Simulation summary

[r²SCAN with HSE06 band edges] ordered Mg0.5Zn0.5S [P-4m2, tetragonal], substitutional aluminum impurity at the magnesium site, growth conditions giving the lowest defect formation energy: formation energy with Fermi level at valence band top (charge +1) = -2.52 eV, formation energy with Fermi level at valence band top (charge 0) = 1.23 eV, formation energy with Fermi level at valence band top (charge -1) = 5.17 eV